DFT results

| compound | space group | case | method | remark | substitution energy [eV] |
|---|---|---|---|---|---|
| tetragonal lithium peroxide | P42/mnm, tetragonal | point defect Na_{Li}, 1/16 substitution | HSE06 | - | 1.14 |
| monoclinic HgCd3Mg2S6 | Cm, monoclinic | point defect As_{S} (next to 3 Cd and 1 Mg), 1/18 substitution | r²SCAN+rVV10 | doubtful: it includes the strain energy of another functional's geometry | 2.90 |
| rhombohedral H4MnAs3NS6 | R3, rhombohedral | point defect P_{N}, 1/4 substitution | LDA | doubtful: it includes the strain energy of another functional's geometry | 3.15 |
| CsCl-type iron monoaluminide | - | point defect Zn_{Fe}, 1/16 substitution | MACE-MPA-0 (machine-learned potential) | - | 0.61 |
| monoclinic NbBaP2O8 | C2/m, monoclinic | point defect S_{O} (site 2 of 3), 1/24 substitution | HSE06 | - | 2.84 |
| orthorhombic PdCs2Te2 | Pbam, orthorhombic | point defect Ga_{Pd}, 1/8 substitution | optPBE-vdW | - | 1.12 |
| eta-Cu2Ti4O | - | point defect Hf_{Ti} (6-fold site), 1/16 substitution | r2SCAN | - | 0.37 |
| β-niobium subcarbide | P-31m, trigonal | point defect W_{Nb}, 1/18 substitution | r2SCAN | - | 0.53 |
| 2H-silicon carbide | P63mc, hexagonal | point defect Se_{C}, 1/36 substitution | SevenNet-0 (machine-learned potential) | - | 2.03 |
| monoclinic Bi2Sr2O5 | P21/m, monoclinic | point defect Zn_{Bi} (site 2 of 2), 1/8 substitution | HSE06 | - | 1.49 |
| L12 InPt3 | - | point defect Fe_{Pt}, 1/24 substitution | PBEsol | - | 0.39 |
| monoclinic Pt3TiS3Se5 | Cm, monoclinic | point defect Te_{Se} (site 5 of 5), 1/10 substitution | LDA | doubtful: it includes the strain energy of another functional's geometry | 0.32 |
| monoclinic InMgSiN3 | Cc, monoclinic | point defect Al_{Si}, 1/8 substitution | HSE06 | doubtful: it includes the strain energy of another functional's geometry | 2.74 |
| orthorhombic ZrMnCuS4 | Imma, orthorhombic | point defect Te_{S} (next to 1 Cu, 1 Mn and 2 Zr), 1/16 substitution | PBEsol | - | 1.48 |
| orthorhombic AgAu3La2 | Fmmm, orthorhombic | point defect Cd_{Au} (site 1 of 2), 1/18 substitution | PET-OMAD-S (machine-learned potential) | doubtful: it relaxed to a cell whose proportions differ from the given one's by over 8% | 0.36 |
| MoCu2Br6 | - | point defect Cl_{Br} in a sheet, 1/24 substitution | r2SCAN | doubtful: it includes the strain energy of another functional's geometry | -0.33 |
| orthorhombic GaInMgO4 | Imma, orthorhombic | point defect Si_{In}, 1/4 substitution | optB88-vdW | doubtful: it includes the strain energy of another functional's geometry | -1.59 |
| cubic Re3As7 | Im-3m, cubic | point defect Sn_{As} (next to 1 As and 3 Re), 1/28 substitution | PBEsol | - | -0.15 |
| Fe3Co | C2/m | Cu substituting for Fe (site 2 of 3), 1 in 24 | PBEsol | - | 0.70 |
| MgCdZn2S4 | P3m1 | In substituting for Cd, 1 in 4 | PET-OMAD-S (machine-learned potential) | - | 0.62 |
| Ca3SnF2 | Cmcm | Na substituting for Ca (4-fold site), 1 in 12 | GAM | doubtful: it includes the strain energy of another functional's geometry | 0.86 |
| hexagonal CuSc6Te2 | P-62m, hexagonal | point defect I_{Te}, 1/6 substitution | mBEEF | doubtful: it includes the strain energy of another functional's geometry | 1.44 |
| La2Pd4Sn3Ge | C222 | Zn substituting for Sn (4-fold site), 1 in 9 | PBEsol | - | 0.34 |
| tetragonal RhV7 | I4/mmm, tetragonal | point defect Mo_{V} (next to 1 Rh and 13 V), 1/28 substitution | MS1 | doubtful: it includes the strain energy of another functional's geometry | -0.15 |